DFT results

Crystal, Symmetry, Case, Theory, Remark, Result
reduced-density amorphous InGaZnO4 (ρ = 4.75 g cm⁻³), -, "O atom (bonded to 3 In and 1 Ga; 3.66 Å from the defect) at an O vacancy holding one H (charge -1; as H on metal; the missing O was bonded to 1 In, 1 Ga and 1 Zn; nearest metals Zn at 1.6 Å, Ga at 2.0 Å, In at 2.5 Å, Ga at 3.2 Å and Zn at 3.7 Å)", HSE06 on r2SCAN geometries, "such values missed their lab check; a learned potential made the glass; metals trap two of the electrons, and in HSE06 such forms are almost never as stable as charge +1; the sign means little, as η is near 1", ¹⁷O quadrupole coupling C_Q (eQV_zz/h) 2.69 MHz
HfZrO4, Pc, "N_i diffusion, an ordered alloy, path: the lowest for long-range travel along one line, charge +3", HSE06 hybrid DFT, not checked against measurements, E_mig 1.23 eV
the reaction CNH* → CN* + H* on Mo(110), -, -, rev-vdW-DF2, -, "length of the breaking N-H bond in the transition state 1.34 Å; magnitude of the imaginary vibrational wavenumber at the saddle point, slab kept rigid 1209 cm^-1; net adsorbate charge at the transition state from Bader analysis -1.17 e; ΔE_ZPE‡ for the forward reaction -0.18 eV"
the reaction HCN* → CN* + H* on Al/Ni-terminated NiAl(110) precovered with 7.5 Al(CH3) per nm², -, 0.94 nm² cell, rev-vdW-DF2, "the barrier may be too high, as the path starts above the reactants' lowest state; the saddle has no imaginary mode on a rigid slab; the layer rearranges into a higher form than its reference, and a lower one may exist", length of the breaking C-H bond in the transition state 1.30 Å; net adsorbate charge at the transition state from Bader analysis -0.67 e; ΔE_ZPE‡ for the forward reaction -0.13 eV
4H-SiC, P6_3mc, "fluorine-nitrogen pair (F_C–N_i), 4H polytype, charge +1, spin 1/2, on the hexagonal site of C, about Cs symmetry, nucleus: Si with 3 C at 1.85 to 1.89 Å and 1 N at 1.86 Å, 1.86 Å from the atom with the most spin, mean of 2 alike", HSE06 hybrid DFT, "a lower, rearranged state exists; the isotropic part lacks core polarization", eigenvalue of A(²⁹Si) closest to zero 1.69 MHz; ²⁹Si principal hyperfine coupling constant (intermediate in magnitude) 3.09 MHz; silicon-29 hyperfine interaction along the principal axis of strongest coupling 4.25 MHz
cubic Y2O3, -, tungsten interstitial (W_i), r2SCAN meta-GGA, the spin is unsure; a lower state may be missing, no. of unpaired electrons for defect charge +6 0.0; no. of unpaired electrons for defect charge +5 1; no. of unpaired electrons for defect charge +4 2; no. of unpaired electrons for defect charge +3 3; no. of unpaired electrons for defect charge +2 2; no. of unpaired electrons for defect charge +1 1
gaseous (ethyldimethylamine)trihydridoaluminium (AlH3(NEtMe2)), -, "C atom (bonded to 2 H, N and C), isolated molecule", r2SCAN ΔSCF on r2SCAN+rVV10 geometries, "its lab check passed, but lacked some of these elements", C 1s core-electron binding energy (CEBE) relative to vacuum after calibration to a single measured line 292.07 eV; ΔEB(C 1s) relative to C bound to 4 H in CH4(g) 1.23 eV; initial-state contribution to the C 1s core-level shift relative to C bonded to 4 H in gas-phase CH4 2.11 eV; final-state relaxation contribution to the C 1s chemical shift from carbon bonded to 4 hydrogen atoms in the free CH4 molecule -0.88 eV
the aqueous oxidation of the Si-C bond of SiF3-CH3 (a cluster model of a low-k organosilicate) by peracetic acid, -, "3 further explicit waters, etchant at 1 mol/L, multistep oxidation", LC-ωPBE-D3(BJ)/SMD//B3LYP-D4, this method missed its lab check, "reactant-complex free energy at 25 °C, referenced to the free reactants 27.5 kJ/mol; Gibbs energy of the first transition state relative to the separated reactants (2 Si-O bonds form and H transfer, 25 °C) 80.6 kJ/mol; ΔGIM relative to the sum of the isolated reactants (adduct intermediate, T = 25 °C) 52.3 kJ/mol; Gibbs energy of the second transition state relative to the separated reactants (C-O forms, Si-C breaks and O-O breaks, 25 °C) 158.2 kJ/mol; Gibbs free energy change from the separated reactants to the product complex at 25 °C -310.9 kJ/mol"
gas-phase reaction WO2Cl2 + HF → WO2FCl + HCl, -, -, ωB97M-V//PBE0-D3(BJ), -, reaction enthalpy at 298 K -4.3 kJ/mol; reaction free energy at 298 K and 1 bar -7 kJ/mol; reaction free energy at 500 K and 1 bar -8 kJ/mol; reaction free energy at 700 K and 1 bar -10 kJ/mol
wurtzite ZnO with Na on 16.7% of the cation sites and Ga on 16.7% of the cation sites, -, "stress-free, one quasi-random Zn32Na8Ga8O48 cell, single domain", r2SCAN meta-GGA, the same calculation in r2SCAN+rVV10 missed its lab check, "piezoelectric coefficient d33 13.6 pm/V; piezoelectric coefficient d31 -6.4 pm/V; piezoelectric coefficient d15 -12.2 pm/V; clamped-film piezoelectric coefficient d33,f along c 6.86 pm/V"
monoclinic HfO2, -, "carbon-hydrogen pair (C_O–H_i), 3-fold Hf-coordinated O site, mean distance 2.08 Å, total magnetic moment 0 μB for q = +3 and 1 μB for q = +2, metastable configuration for q = +3", HISS, it has rearranged away from the named sites; one charge is never the lowest (negative U), mass-weighted structural difference ΔQ = (Σ mi ΔR_i²)^½ between charge states +3 and +2 5.65 amu^½ Å; ΔR_max between charge states +3 and +2 0.77 Å
C GB diffusion in fcc Rh (along the Σ7 (321)[-111] symmetric tilt GB), -, -, r2SCAN meta-GGA, this method missed its lab check, "Arrhenius activation energy for diffusion along [-111], including any point-defect formation term 0.60 eV; Arrhenius activation energy for diffusion along [1-45], including any point-defect formation term 0.86 eV; change in diffusion activation energy from bulk to boundary (direction of lowest activation energy) -1.01 eV; activation energy in the easiest direction minus the bulk value, plus the segregation energy -1.46 eV"
fcc Cu(111)/rocksalt TiN(001)/fcc Cu(111) heterostructure with a TiN thickness of 4 atomic planes, -, "bottom/middle/top, surface cell ratio 5:3:5, ε_max = 2.3%, in-plane rotation of close-packed rows between adjacent crystals 14° (lower interface), 14° (upper interface), twin-related leads", r2SCAN + Landauer transport, this method missed its lab check on sharp joins of pure metals; an idealized interface, area-normalized resistance 2.28 fΩ m²; mean electron reflectivity 71.8 %; Landauer conductance per unit cross-sectional area 0.3151 ×10¹⁵ S/m²
an isolated pair of neutral V and Cs atoms, -, "lowest electronic state found, relative to the separate atoms", scalar-relativistic MP2, "not checked against measurements; less sure, as one determinant describes the pair poorly", E_int at R = 1.5 Å 24.87 eV; E_int at R = 1.6 Å 16.66 eV; E_int at R = 2.2 Å 1.099 eV; E_int at R = 2.4 Å 0.760 eV; E_int at R = 2.6 Å 0.210 eV; E_int at R = 2.8 Å -0.119 eV
amorphous Ta2O5 with 4.7 OH/nm², -, "reaction O-H* + HfI4 → O-HfI3* + HI, surface cell area 1.27 nm², p = 10 Pa", transition-state theory on rev-vdW-DF2//r2SCAN+rVV10, not checked against measurements; one patch of a glass that a learned potential made; the slab has a lower form, Arrhenius activation energy for product desorption into the gas phase at 250 °C 0.45 eV; log10 k_des (k_des in s⁻¹) for the gaseous product at 250 °C 10.8
BN, P63mc, "inclusion of four cubically stacked layers on (0001), both faces together", LDA on r2SCAN geometries, not checked against measurements, fault energy per unit area -432 mJ/m²
gaseous AlCl2(OiPr), -, name: dichloro(isopropoxo)aluminium, ωB97M-V//ωB97X-D3(BJ), -, Al 3s weight in the excess-electron MO of the relaxed anion 36 %; Al 3p weight in the excess-electron MO of the relaxed anion 34 %; Cl 3p weight in the excess-electron MO of the relaxed anion 16 %; weight of the relaxed anion's excess-electron orbital outside the span of the occupied free-atom shells 7 %; excess-electron orbital RMS radius (optimised anion) 2.0 Å
CaF2, Fm-3m, "vacancy of Ca next to a vacancy of F, in its lowest form at each charge", DD-r2SCAN, not checked against measurements, "min eig(Pij), elastic dipole tensor, q = -1, EF − E_VBM = 0 (positive for expansion) 4.4 eV; elastic dipole tensor, middle principal component, q = -1, EF at VBM, positive if the defect expands the lattice 6.5 eV; P_max(q = -1, EF = E_VBM), largest eigenvalue of the elastic dipole tensor (positive = expansion) 6.5 eV"
polar orthorhombic (Pca21) Hf0.5Zr0.5O2 with Ge on 9.38% of the cation sites, -, "fully relaxed, single Zr15Hf14Ge3O64 SQS", DFT-LDA, "not checked against measurements; uncertain, as one strain is very soft", "Hill average of the bulk modulus, KH 215 GPa; Hill-averaged shear modulus 97 GPa"
*IrO3 → *IrO2 + *O over Ir(111), -, -, rev-vdW-DF2, this method puts whole depositions too far uphill, ΔE of reaction with adsorbates at infinite separation -0.89 eV
InP, -, "boron-for-phosphorus substitution (B_P), -2 charge state, 1 × 10²⁰ defects per cm³, excluding phonon scattering by free carriers", r2SCAN + T-matrix and Boltzmann transport, this method missed its lab check on dopants that give free carriers; the defect's scattering is probably a little low, κL at 200 K 57.5 W/m-K; κL at 400 K 29.2 W/m-K; κL at 600 K 18.6 W/m-K
H-terminated Si(100)-(2×1) (one H per dimer atom), -, "etch step (*Si)2(*SiH)SnF + HF(g) + H2O(g) → (*Si)2SnF2 + *SiH2 + H2O(g) (HF breaking the Sn-Si dimer bond, with H2O as the proton's relay; Sn in place of the reacting Si atom), 1.18 nm² surface cell", transition-state theory on r2SCAN+rVV10, this method missed its lab check on barriers, decadic logarithm of the barrier-crossing rate constant in s⁻¹ from the adsorbed state at 25 °C -7.9; decadic logarithm of the barrier-crossing rate constant in s⁻¹ from the adsorbed state at 250 °C 0.7; decadic logarithm of the barrier-crossing rate constant in s⁻¹ from the adsorbed state at 600 °C 5.2
Hf(OMe)4 adsorbed on bare Co(0001), -, "molecular adsorption, coverage 0.68 nm⁻²", vdW-DF2, -, shortest bond length between an Hf atom of the adsorbate and an Co atom of the surface 2.68 Å
an isolated pair of neutral He and Cl atoms, -, "lowest electronic state found, relative to the separate atoms", scalar-relativistic ωB97M-V, not checked against measurements, E_int at R = 0.25 Å 579.3 eV; E_int at R = 0.3 Å 411.7 eV; E_int at R = 0.35 Å 298.8 eV; E_int at R = 0.4 Å 218.9 eV; E_int at R = 0.45 Å 161.3 eV; E_int at R = 0.5 Å 119.7 eV
gaseous W(CO)4⁺, -, cation of: tetracarbonyltungsten, ωB97M-V//ωB97X-D3(BJ), -, spin multiplicity of the ground state 2
Sc–O bond cleavage in Sc(OH)F(H2O)-OSc(OH)2(H2O) (a cluster model of Sc2O3) by HF2⁻ in aqueous solution, -, "3 extra explicit H2O, [etchant] = 1 M, incoming ligand coordinates to the metal first", r2SCAN-D4/SMD//B3LYP-D4, "this method missed its lab check; the change with temperature is unreliable; the metal has fewer neighbors than in many solids, so may react far more easily than its film; the metal may hold too few waters; ωB97M-V's barriers on metals are below measured ones; forms with a further bridge, which can be much lower, were left out", "log10 k (Eyring, per bond, k in s⁻¹, 80 °C, 1 M etchant) 5.7"
gas-phase oxygen transfer Ru(C2H5)Cp(CO) + N2O → RuO(C2H5)Cp(CO) + N2, -, -, ωB97M-V on a saddle from the learned potential OrbMol-v2, not checked against measurements; DFT didn't confirm this saddle, "transition-state electronic energy relative to the separated reactants (triplet path, step 2 of 2) 98.7 kJ/mol"
the reaction cyclo[C(CH2CH3)(O)CHCHCHCHCH]* → PhEt* + O* on Ru(0001), -, PhEt: ethylbenzene, harmonic transition-state theory on RPBE//rev-vdW-DF2, -, "log10 kf(200 °C) in s⁻¹ 8.4; log10 kf(300 °C) in s⁻¹ 9.2; log10 kf(400 °C) in s⁻¹ 9.8; log₁₀(k_−1/s⁻¹), reverse step, per site with θ = 1 for each reacting adsorbate, T = 300 °C -2.4"
IrAl, Pm-3m, V_Al–Cl complex, PBEsol on rescaled r2SCAN geometries, "not checked against measurements; the real crystal is probably full of vacancies, unlike this ideal one; the small cell strains the interstitial, raising its energy", log₁₀ cv for 50% Cl trapping at 100 °C (cv in vacancies per host atom) -58.0; log₁₀ cv for 50% Cl trapping at 400 °C (cv in vacancies per host atom) -32.2; log₁₀ cv for 50% Cl trapping at 800 °C (cv in vacancies per host atom) -20.2
gaseous RuF4, -, name: ruthenium tetrafluoride, ωB97M-V without VV10//ωB97X-D3(BJ), not checked against measurements, electronic contribution to the mean static polarizability 6.09 Å^3
the gas-phase dissociative ionization e⁻ + Ir(Me-amd)(CO) → Ir(Me-amd) + CO⁺ + 2 e⁻, -, "Me-amd: N,N'-dimethylacetamidinato", B2GP-PLYP-D3(BJ)//ωB97X-D3(BJ), not checked against measurements, thermochemical threshold Eth(0 K) 17.43 eV
pristine tungsten (110) substrate, -, "C atom (in C2H5O; bonded to 3 H and C) of reacted Si(OEt)4 (split into C6H15O3Si (on W) and C2H5O (on W)), surface concentration Γ = 0.88 nm⁻²", PBEsol ΔSCF on r2SCAN+rVV10 geometries, not checked against measurements; other products may be lower, "core-level C 1s binding-energy shift (relative to C bonded to 3 H and C in gaseous Si(OEt)4, after adding the adsorbate-free surface's work function) -0.57 eV"